Calculated properties

Q: What does r²SCAN+rVV10 give for the (111) facet of Pb2PdBr6 in P21/c, no. 14 (Br-terminated, with Br and Br beneath)?
A: The surface energy γ is 0.23 J/m2.

Task: estimate the r²SCAN+rVV10 result for the (10-1) facet of C8H8Br2CoN2S2 in C2/c, no. 15 (Br-terminated, with 2 H beneath).
Answer: surface energy γ 0.12 J/m2

Task: estimate the r2SCAN result for the (10-11) facet of rhombohedral gadolinium oxyfluoride (F-terminated, with Gd beneath).
Answer: surface energy γ 1.05 J/m2

Q: What does r2SCAN give for the (110) facet of ordered Hf0.5Zr0.5O2 in I41md, no. 109 (terminated by 2 O, with HfZr beneath)?
A: The surface energy γ is 1.41 J/m2.

Q: What does r²SCAN+rVV10 give for the (11-1) facet of Au2Sb3Xe2F19 in P-1, no. 2 (F-terminated, with F and F beneath)?
A: The surface energy γ is 0.17 J/m2.

Task: estimate the r2SCAN result for the (112) facet of lanthanum nickel borocarbide in I4/mmm, no. 139 (B-terminated, with LaNi2C beneath).
Answer: surface energy γ 1.31 J/m2

Task: estimate the r2SCAN result for the (0001) facet of K3Mn2O8 in R-3m, no. 166 (K-terminated, with 3 O beneath).
Answer: surface energy γ 0.25 J/m2

Q: What does r²SCAN+U give for the (001) surface of Ti3O5 in C2/m (ending in O over Ti)?
A: The surface energy γ is 0.83 J/m2.

Q: What does r2SCAN give for the (103) facet of HfNb2C2 in Immm, no. 71 (Nb-terminated, with HfC2 beneath)?
A: The surface energy γ is 2.19 J/m2.

Task: estimate the r2SCAN result for the (103) facet of SrPd2Al5 in Immm, no. 71 (Pd-terminated, with 2 Al beneath).
Answer: surface energy γ 1.12 J/m2

Q: What does r2SCAN give for the (110) surface of Mg2C in Fm-3m (ending in half a plane of Mg2C over Mg2C)?
A: The surface energy γ is 1.32 J/m2.

Task: estimate the r2SCAN result for the (100) facet of γ-CuTi-type ZrAg (ZrAg-terminated, with ZrAg beneath).
Answer: surface energy γ 1.76 J/m2

Q: What does r2SCAN give for the (10-10) surface of NiAs-type NbS in P63/mmc (ending in S over 2 Nb)?
A: The surface energy γ is 0.84 J/m2.

Task: estimate the r2SCAN result for the (10-10) facet of SmCuSn in P63mc, no. 186 (CuSn-terminated, with 2 Sm beneath).
Answer: surface energy γ 1.52 J/m2

Task: estimate the r²SCAN+U+rVV10 result for the (001) facet of MoO(PO4) in P4/n, no. 85 (O-terminated, with Mo and 4 O beneath).
Answer: surface energy γ 0.36 J/m2

Task: estimate the r2SCAN result for the (110) facet of Y3Ge7 in Cmmm, no. 65 (terminated by half a layer of Ge, with Ge and Ge beneath).
Answer: surface energy γ 0.86 J/m2